Crystal  Space group  Case  Functional  Calculated electronic band gap [eV]
Pb₃SnS₄  #166  -1.2% equibiaxial strain in (0001)  TPSS  0.0
cubic perovskite CsCaBr₃  #221  +0.5% [001] uniaxial strain  PBE0  6.4
ScInAu₂O₆  #10  -  GW (G0W0@HSE06)  2.8
Rb₃K₃TeS₂Se₃  #146  -  LAK  1.3